{"formula": "infinite-layer SrCuO2", "sg": "P4/mmm", "xc": "LAK", "atomic volume [A^3/atom]": 13.7}
{"formula": "orthorhombic ZrSe5", "sg": "Cmcm", "xc": "optPBE-vdW", "remark": "without LO-TO splitting", "highest optical phonon frequency at Γ [1/cm]": 289}